Calculated properties

[FeF<sub>4</sub>(H<sub>2</sub>O)<sub>2</sub>]⁻ dissolved in water, octahedrally coordinated, sextet spin state / ωB97M-V/SMD//B3LYP-D4 with no outer waters / lowest Wiberg bond order from Fe to F 0.34 / highest Wiberg bond order from Fe to F 0.38 / Wiberg bond order from Fe to water 0.14